When a neutral fluorine vacancy (Vac_F) (site 1 of 2) in KBaVF₆ (P3m1) (27-atom supercell, referenced to the pure elements) is calculated with GGA-PBEsol, the formation energy is 5.21 eV.
We ran HSE on neutral hydrogen in an interstitial position (Hᵢ) in AgVF₆ (C2/m) (32-atom supercell, referenced to the pure elements) (remark: doubtful: it includes the strain energy of another functional's geometry) and found that its formation energy is -1.08 eV.
We ran LDA on a neutral Sb vacancy (site 1 of 3) in Al5P2Sb3 (R3m) (70-atom cell, from the pure elements) (remark: doubtful: it includes the strain energy of another functional's geometry) and found that its formation energy is 2.94 eV.
When the neutral tin self-interstitial (Snᵢ) in Nb₄B₂SnP (P6̄m2) (32-atom supercell, referenced to the pure elements) is calculated with LAK (remark: doubtful: it includes the strain energy of another functional's geometry), the formation energy is 8.67 eV.